DFT results

When VO in #12 is calculated with r²SCAN+DMFT at 600 K, paramagnetic, the largest equal-time local moment along one axis in DMFT is 2.17 μ_B, the maximum single-axis long-lived local moment of the paramagnetic phase from DMFT is 1.50 μ_B and the calculated paramagnetic-phase band gap from dynamical mean-field theory is 0.0 eV. When VFeSb in #216 is calculated with r²SCAN+DMFT at 600 K with a fixed double counting, paramagnetic, the largest equal-time local moment along one axis in DMFT is 1.81 μ_B and the maximum single-axis long-lived local moment of the paramagnetic phase from DMFT is 0.05 μ_B. We ran PBEsol+DMFT at 600 K, paramagnetic on MnSi₂B₂O₈ in #2 and found that its largest equal-time local moment along one axis in DMFT is 4.89 μ_B, its maximum single-axis long-lived local moment of the paramagnetic phase from DMFT is 4.88 μ_B and its paramagnetic DFT+DMFT gap is 6.0 eV. We ran r²SCAN+DMFT at 600 K, paramagnetic on NaMg₅Ni₂O₈ in #12 and found that its largest equal-time local moment along one axis in DMFT is 1.91 μ_B and its maximum single-axis long-lived local moment of the paramagnetic phase from DMFT is 1.88 μ_B. When MgMn₆O₁₂ in #9 is calculated with PBEsol+DMFT at 600 K, paramagnetic, the largest equal-time local moment along one axis in DMFT is 3.95 μ_B, the maximum single-axis long-lived local moment of the paramagnetic phase from DMFT is 3.86 μ_B and the paramagnetic DFT+DMFT gap is 1.7 eV.